r2SCAN+rVV10 predicts that Pd cluster with 5 atoms on Al(111) (lowest-energy structure found, unreacted with the surface) (remark: this method missed its lab check; a larger cell may hold a lower, longer shape; rests on an intact structure that is metastable against reacting with the surface; this method wrongly makes the bulk metal magnetic) has a formation energy per atom relative to the bulk metal of -0.37 eV.